Ag$_2$BiSbSe$_4$ (Imma), V$_{\mathrm{Ag}}$ center, Wyckoff site 4a, x = 0, y = 0, z = 0 by r2SCAN with HSE06 band edges → E(0/1-) - E$_{VBM}$ 0.00 eV, E$_{CBM}$ - E(0/1-) 0.66 eV
ZnSe (zinc(II) selenide), diffusion of interstitial Cr, q = +1, unpaired electrons: 5 by HSE06 hybrid DFT → 3D migration energy barrier E$_m$ 0.42 eV
Cs(NH3)OH (P21/c), (011) surface, ending in H over 2 H (out of 3 H), H (out of 3 H) and NO, from the bulk band edges by r2SCAN+rVV10 → VBM depth below vacuum 4.55 eV
wurtzite ZnTe (P63mc), In on Zn's site by HSE06 hybrid DFT → E(1+/1-) - E$_{VBM}$ 1.81 eV, E$_{CBM}$ - E(1+/1-) 0.53 eV
monoclinic lanthanum tantalate (P2$_1$/c), Cl$_{\mathrm{O}}$ center, crystallographic site 4e at (0.45, 0.08, 0.79), synthesis conditions most favoring the defect by r2SCAN with HSE06 band edges (remark: further charges may be stable) → formation energy in the +1 charge state with the Fermi level at the valence band maximum -2.16 eV
AlBiS$_2$ (100) (C2/c), outermost layer half a plane of Bi, subsurface S by r2SCAN meta-GGA → work function Φ 3.60 eV
C, Na migration by the interstitial mechanism, diamond-cubic, charge +1 by r2SCAN meta-GGA → energy barrier for migration in three dimensions 2.00 eV
Mo$_3$S$_8$W (P$\bar{6}$m2), V$_{\mathrm{S}}$ center, Wyckoff site 2h, x = 1/3, y = 2/3, z = 0.44 by r2SCAN+rVV10 with HSE06 band edges → ZPL (h⁺ capture at q = -1) 0.94 eV, Franck-Condon shift d$_{FC}$ for capture of a hole by a center of charge -1 0.06 eV, free-to-bound emission peak (radiative hole capture, initial q = -1) 0.89 eV, emission FWHM at 300 K for hole capture in charge state -1 0.13 eV
Ba2BiAlS5 (Cmc21), (100) surface, ending in Ba2BiAlS5 over Ba2BiAlS5, from the bulk band edges by HSE06 hybrid DFT → conduction band minimum below the vacuum level 2.48 eV
B$_{10}$O$_{21}$Pb$_6$ (P$\bar{1}$), B$_{\mathrm{i}}$ center by r2SCAN with HSE06 band edges (remark: further charges may be stable) → E$_{CBM}$ - E(3+/1+) 1.79 eV, E$_{CBM}$ - E(1+/0) 1.12 eV
GaP (gallium(III) phosphide), diffusion of interstitial Mg, q = +2 by CCSD(T) embedded in RPA+ (remark: The region's orbitals weren't clearly set apart from the rest in both structures, so the two regions may not be alike) → energy barrier for migration in three dimensions 1.05 eV
Cu$_2$MgS$_4$Si (Pmn2$_1$), Cu$_{\mathrm{Mg}}$ center by r2SCAN with HSE06 band edges → number of unpaired electrons per defect of charge 0 1, number of unpaired electrons per defect of charge -1 0.00
N$_3$WY (C2/c), Y$_{\mathrm{i}}$ center, Δμ at the growth limit of lowest defect ΔH$_f$ by r2SCAN with HSE06 band edges (remark: further charges may be stable) → defect formation enthalpy with the Fermi energy at midgap 0.82 eV
Ca$_3$S$_2$Se (P$\bar{3}$m1), V$_{\mathrm{Ca}}$ center, 1a site, fractional coordinates 0, 0, 0, growth limit where the defect forms most readily by r2SCAN with HSE06 band edges → defect formation enthalpy with the Fermi energy at midgap 1.00 eV
BaTe$_3$ (barium tritelluride) (P$\bar{4}$2$_1$m), Br$_{\mathrm{Te}}$ center, 4e (0.2, 0.7, 0.5) by r2SCAN+rVV10 with HSE06 band edges → ZPL (h⁺ capture at q = 0) 0.88 eV, Franck-Condon shift d$_{FC}$ for capture of a hole by a center of charge 0 0.42 eV, mean phonon energy E$_{ph}$ for capture of a hole by the 0 charge state 8 meV, Huang–Rhys factor S (lower bound, hole capture, q = 0) 53.8, classical hole capture barrier from the configuration coordinate diagram (initial charge 0) 0.13 eV, free-to-bound emission peak (radiative hole capture, initial q = 0) 0.46 eV
ferroelectric LN (R3c), neutral V$_{\mathrm{Nb}}$ center, μ_Nb at the Nb-rich limit by r2SCAN meta-GGA → E$_f$ (unrelaxed) 19.61 eV, total magnetic moment change ΔM 1 Bohr magnetons
CaIn$_2$ (10$\bar{1}$0) (P6$_3$/mmc), outermost layer Ca, subsurface In and, on the other side, outermost layer In, subsurface In by r2SCAN meta-GGA → averaged surface energy E$_{surf}$ 0.99 J/m2, average tensile surface stress (τ$_{11}$ + τ$_{22}$)/2 0.3 N/m
SrLa2O4 (Fd-3m), O vacancy by HSE06 hybrid DFT (remark: further charges may be stable) → E(2+/1+) - E$_{VBM}$ 2.87 eV, E$_{CBM}$ - E(2+/1+) 2.28 eV, E(1+/0) - E$_{VBM}$ 4.09 eV, E$_{CBM}$ - E(1+/0) 1.05 eV
Ta2Pd3Se8 (Pbam), As on Se's site, site 4g at 0.03 0.84 0 by r2SCAN with HSE06 band edges → number of unpaired electrons per defect of charge 0 1, number of unpaired electrons per defect of charge -1 0.00
La$_2$SiO$_5$ (lanthanum oxyorthosilicate) (C2/c), (20$\bar{1}$) face, outermost layer half a plane of O, subsurface O by r2SCAN meta-GGA → energy of filled surface states above the top of the valence band 0.23 eV, depth of empty surface states below the conduction band minimum 0.53 eV, scalar surface stress ½ Tr f (positive if tensile) 0.8 N/m
AgMgAlF6 (P-31c), (0001) surface, ending in half a plane of Ag over 3 F by r2SCAN meta-GGA → calculated surface bandgap E$_g$ 2.74 eV
CdZnSe2 (Cm), Sm on Cd's site, site 2a at 0.24 0 0.73, in the growth that favours it most by r2SCAN+rVV10 with HSE06 band edges → defect formation enthalpy with the Fermi energy at midgap 0.96 eV
GeO$_4$Sn (100) (Cmmm), outermost layer O, subsurface SnGeO$_2$, from the bulk band edges by r2SCAN meta-GGA → conduction band minimum below the vacuum level 6.82 eV
BGa$_7$N$_8$ (Cm), N$_{\mathrm{B}}$ center, Δμ at the growth limit of lowest defect ΔH$_f$ by r2SCAN with HSE06 band edges → formation energy in the +2 charge state with the Fermi level at the valence band maximum 4.35 eV, formation energy in the +1 charge state with the Fermi level at the valence band maximum 5.16 eV, formation energy in the 0 charge state with the Fermi level at the valence band maximum 6.21 eV, formation energy in the -1 charge state with the Fermi level at the valence band maximum 8.30 eV, formation energy in the -2 charge state with the Fermi level at the valence band maximum 11.36 eV